Calculations on orthorhombic SnVF5 [Immm] (opposite spins on successive (001) layers) with LDA+U yield a largest on-site spin moment of 1.841 Bohr magnetons. With SCAN, we obtain for HfTi2VO8 [C222] a largest on-site spin moment of 0.939 Bohr magnetons.